PBE gives GaCrP (space group P-62m) a magnetic moment of 0.29 μB/atom.

r²SCAN predicts that Cu2ZnSiO4 (space group No. 164) has a magnetic moment of 0.04 μB/atom.

r²SCAN gives Mo4Mn2TlO17 (space group No. 164) a magnetic moment of 0.29 μB/atom.

HSEsol predicts that NaLiMn3O6 (space group No. 5) has a magnetic moment of 0.45 μB/atom.

vdW-DF2 gives BaSrTiRuO6 (space group No. 99) (-2.25% (110) biaxial strain) (remark: doubtful) a magnetic moment of 0.05 μB/atom.

r²SCAN gives FeMoAs2 (space group No. 31) a magnetic moment of 0.56 μB/atom.

PBEsol gives Fe2PtPd (space group No. 65) (external pressure of 8 GPa) a magnetic moment of 1.58 μB/atom.

LAK predicts that ReSTe (space group No. 187) has a magnetic moment of 0.28 μB/atom.

PBE gives ZrCoNiSi2 (space group No. 119) a magnetic moment of 0.19 μB/atom.

When FeF2 (amorphous) is measured, the saturation moment per atom is 1.3 μB (film, approximate; saturated at high field, below 21 K, magnetization). rSCAN gives rutile FeF2 (space group P42/mnm) a magnetic moment of 0.00 μB/atom.

LDA gives Fe9CoPt2 (space group P2/m) a magnetic moment of 2.16 μB/atom.

LDA gives MnPd2 (space group No. 62) a magnetic moment of 0.00 μB/atom.

PBEsol predicts that Mn5FeSn2 (space group No. 38) has a magnetic moment of 1.21 μB/atom.

PBEsol predicts that IrCo5 (space group No. 12) (uniaxial strain ∥ [100]: +0.5%) has a magnetic moment of 1.34 μB/atom.

LDA gives LiLaVAs2 (space group Pmmm) (+3.6% biaxial strain in the (100) plane) a magnetic moment of 0.37 μB/atom.

PBEsol predicts that ReFePdNi5 (space group No. 123) has a magnetic moment of 0.57 μB/atom.